Calculated properties

We ran optB88-vdW//rev-vdW-DF2 on Co(CH$_{2}$CCH$_{2}$)(CO)$_{2}$/Co(0001) (remark: the same calculation in rev-vdW-DF2 missed its lab check; some starts fell apart, so it may be short-lived) and found that its formation energy relative to Co(s), CH$_{4}$(g), H$_{2}$O(g) and H$_{2}$(g) is 5.57 eV.
We ran optB88-vdW//rev-vdW-DF2 on acac adsorbed on Mo(321) (acac: acetylacetonate) (remark: the same calculation in rev-vdW-DF2 missed its lab check) and found that its E$_{f}$ [CH$_{4}$(g)/H$_{2}$O(g)/H$_{2}$(g) reference] is 1.83 eV.
We ran HISS on chlorine interstitial (Cl_i) in amorphous In-Zn oxide with In:Zn = 1:3 (at a site where it rests at charge -1 as a chloride ion, with Cl bonded to Zn at 2.40 Å, Zn at 2.40 Å, Zn at 2.41 Å, Zn at 2.61 Å, Fermi level at the conduction band minimum, against ½Cl2) (remark: a learned potential made the glass; not checked against measurements; one site in one model) and found that its E$_{form}$, charge state -1 is -0.65 eV.
We ran r2SCAN+rVV10//rev-vdW-DF2 on CH$_{3}$CHI/Ru(0001) (remark: the same calculation in rev-vdW-DF2 missed its lab check) and found that its E$_{f}$ [CH$_{4}$(g)/HI(g)/H$_{2}$(g) reference] is 1.93 eV.
When SiH$_{2}$Cl adsorbed on the Si-terminated NbSi$_{2}$(10-12) surface is calculated with optB88-vdW//rev-vdW-DF2 (remark: the same calculation in rev-vdW-DF2 missed its lab check), the E$_{f}$ [SiH$_{4}$(g)/HCl(g)/H$_{2}$(g) reference] is -1.60 eV.
We ran RPBE//rev-vdW-DF2 on Al(CH3CH(CH2)CH3)Cl adsorbed on Al-terminated γ-TiAl(110) (remark: the same calculation in rev-vdW-DF2 missed its lab check) and found that its formation energy relative to Al(s), CH$_{4}$(g), HCl(g) and H$_{2}$(g) is 1.41 eV.
We ran RPBE//rev-vdW-DF2 on CH$_{2}$CCH/W(110) (remark: the same calculation in rev-vdW-DF2 missed its lab check) and found that its formation energy with CH$_{4}$(g) and H$_{2}$(g) as reference states is 2.26 eV.
We ran r2SCAN+rVV10//rev-vdW-DF2 on CH$_{2}$ adsorbed on the Si-terminated CoSi$_{2}$(111) surface precovered with 16.1 Si atoms/nm² (surface cell area 1.12 nm²) (remark: the same calculation in rev-vdW-DF2 missed its lab check on clean surfaces) and found that its formation energy with CH$_{4}$(g) and H$_{2}$(g) as reference states is 1.42 eV and its coverage-induced change in adsorption energy from the clean surface (positive if weaker) is 0.67 eV.